Calculated properties

Task: estimate the LDA result for dhcp Al in P63/mmc (+1.5% biaxial strain in the (0001) plane).
Answer: mean density of states in a window of roughly ±0.2 eV centred on E$_F$ 0.392 states/eV per atom, avg. Fermi velocity v$_F$ 12.96 10⁵ m/s, energy relative to the unstrained structure 3.650 meV/atom and direction-averaged in-plane stress σ$_{ip}$ (positive for tension) 2.072 GPa

Task: estimate the HSE result for NdCuPb in P63/mmc (remark: not the ground state).
Answer: mean density of states in a window of roughly ±0.2 eV centred on E$_F$ 0.181 states/eV per atom, spin polarization around the Fermi energy 38.17 % and maximum atom-resolved spin moment 3.066 μB

Task: estimate the r²SCAN+D3(BJ) result for Pt3ZrTeSe7 in P3m1 (-3% uniaxial strain along [11-20]).
Answer: unit cell dimension a 3.768 angstrom, unit-cell parameter c 22.61 angstrom, ρ 8.268 g/cm^3, mean distance to the closest neighbouring atom 2.562 angstrom, minimum first-shell distance around Se 2.504 angstrom and maximum first-shell bond length around selenium 2.699 angstrom

Task: estimate the PET-OMat-S (machine-learned potential) result for NiAs-type CrS in P63/mmc (on the lattice of NbS).
Answer: incompressibility 10 GPa